Calculated properties

Within r²SCAN+U, MnAlF5 (C2/c) is found to have a Mn 3d electron count per atom (filled states) of 5.1, a centroid of the occupied Mn 3d PDOS (E_VBM = 0) of -1.60 eV, an Al 3p electron count per atom (filled states) of 0.5, a centroid of the occupied Al 3p PDOS (E_VBM = 0) of -5.79 eV, a F 2p electron count per atom (filled states) of 5.7 and a centroid of the occupied F 2p PDOS (E_VBM = 0) of -4.36 eV.